Computed values

According to r²SCAN, a substitutional Al impurity at the Ga site (Al$_{Ga}$) in GaAg$_3$Ca$_3$ in P$\bar{1}$ (1 in 4) has a substitution energy of 0.3 eV.
At the r²SCAN level, a substitutional Al impurity at the In site (Al$_{In}$) in BiInAg$_4$ in F$\bar{4}$3m (1 in 4) shows a substitution energy of 0.7 eV.
At the r²SCAN level, a substitutional Y impurity at the Sc site (Y$_{Sc}$) in Ir$_6$Sc$_2$B in Fm$\bar{3}$m (1 in 8) shows a substitution energy of 0.6 eV.
At the PBEsol+D3(BJ) level, N substituting for O in LiH2OCl in Pmma (1 in 8) (remark: doubtful: it includes the strain energy of another functional's geometry) shows a substitution energy of 4.3 eV.